formula & symmetry & case & theory & surface energy [J/m2] \\
\hline
Si3C & P-4m2 & (111) surface & r²SCAN & 1.10 \\
B2 LuCd & - & (210)-oriented surface & r²SCAN & 1.32 \\